Calculated properties

## Sc2NbC2Se (P-3m1), spin-orbit: if heavy
r²SCAN with the coupling to phonons results
r2SCAN electronic specific heat coefficient γ, including any spin-orbit correction: 4.36 mJ/(mol K²)

## CaHgO2 (R-3m)
a learned potential, on a structure that the potential relaxed and DFT didn't results
V_MLIP (MLIP-relaxed geometry, not DFT-relaxed): 17.12 A^3/atom
MLFF formation energy E_form of the MLFF-optimised structure without DFT re-optimisation: -1.973 eV/atom
ML-potential decomposition energy (negative if stable, structure relaxed by the potential and not by DFT): -98 meV per atom